## low-density a-InGaZnO₄ (ρ = 4.75 g/cm³), O atom (neighbours Zn at 1.90 Å (which has 4 O), Zn at 1.95 Å (4 O), In at 2.08 Å (5 O), Zn at 2.15 Å (3 O); 3.63 Å from the defect) at an O vacancy holding one H (charge +1; as H on metal; the missing O was bonded to 2 In and 1 Ga; nearest metals Ga at 1.9 Å, In at 2.4 Å, In at 2.9 Å, Zn at 3.3 Å and Zn at 4.0 Å)
HSE06 on r²SCAN geometries results
remark: such values missed their lab check; a learned potential made the glass; the sign means little, as η is near 1
¹⁷O quadrupolar coupling constant C_Q: -2.52 MHz
electric field gradient asymmetry parameter: 0.93